Simulation summary

Formula, Symmetry, System, Functional, Remark, Result
K2AgVCl6, P-3m1, "(10-10) surface, 5.9 Å film", PBEsol, -, density of electronic states g(E) within roughly 0.2 eV on either side of the Fermi level 0.738 states/eV per atom; spin polarisation of the electronic states near the Fermi level 100 %; largest on-site spin moment 1.803 Bohr magnetons
Na₃LiS₄, "C222, no. 21", -, PBEsol, -, average distance from Na to its 4 nearest neighbors 2.783 angstrom
Ta2Co3Au2, R-3m, -, MACE-MPA-0 (machine-learned potential), -, formation enthalpy -0.1 eV per atom
Cr₂GaC MAX phase, -, "Re-on-Cr substitution, 1/16 substitution", HSE06, doubtful: it includes the strain energy of another functional's geometry, ΔE_sub -8.7 eV
CoPdNi₅, "R3m, no. 160", "(112̄0) facet, t_film = 5.0 Å", vdW-DF-C09, -, density of electronic states g(E) within roughly 0.2 eV on either side of the Fermi level 1.741 states/eV per atom; spin polarisation of the electronic states near the Fermi level -81.33 %; largest on-site spin moment 1.864 Bohr magnetons
Ta₂WSe₄Te₂, "P3m1, no. 156", "neutral Se vacancy defect (site 3 of 4), vs. pure elements, 36 atoms/cell", rVV10, doubtful: the cell isn't fully relaxed, defect formation energy 2.3 eV
FeIr₃, "P4/mmm, no. 123", "W-on-Fe substitution, 1/8 substitution", HSE06, doubtful, ΔE_sub -1.9 eV
CaRuRhC2, I-4m2, "(100) surface, 14.8 Å film", r2SCAN+SOC, -, density of electronic states g(E) within roughly 0.2 eV on either side of the Fermi level 0.343 states/eV per atom